| Crystal | Space group | System | Functional | Remark | Substitutional energy [eV] |
|---|---|---|---|---|---|
| Na₂AgTlF₆ | R3, rhombohedral | Sn-for-Tl substitution (Sn(Tl)), 1 in 4 | DFT-LDA | - | -2.58 |
| ordered Si₀.₅Ge₀.₅ | P1, triclinic | Ga-for-Si substitution (Ga(Si)) (site 6 of 7), 1 in 14 | DFT (r2SCAN) | doubtful | 0.33 |
| La2BiO2 | I4/mmm | C substituting for O, 1 in 10 | DFT (PBEsol) | doubtful: this method may have relaxed the cell to another structure than the given one | 8.52 |
| ordered Hg₀.₅Zn₀.₅Se₀.₅Te₀.₅ | P4̄m2, tetragonal | Cd-for-Zn substitution (Cd(Zn)) (next to 4 Te), 1 in 8 | r2SCAN+SOC | doubtful: it includes the strain energy of another functional's geometry | 0.11 |
| Pt5Pd2Zn | Pbam | Fe substituting for Pd, 1 in 8 | MACE-MPA-0 (machine-learned potential) | - | -0.51 |
| infinite-layer CaCuO₂ | - | Ru-for-Cu substitution (Ru(Cu)), 1 in 8 | DFT (PBEsol) | - | 0.74 |
| ZrCuGa | P-6m2 | Hf substituting for Zr (site 1 of 2), 1 in 12 | hybrid DFT (HSE06) | - | 0.18 |
| La₂C₂N₄O | C2/c, monoclinic | Ca-for-La substitution (Ca(La)), 1 in 8 | PET-OMAD-S (machine-learned potential) | - | 0.44 |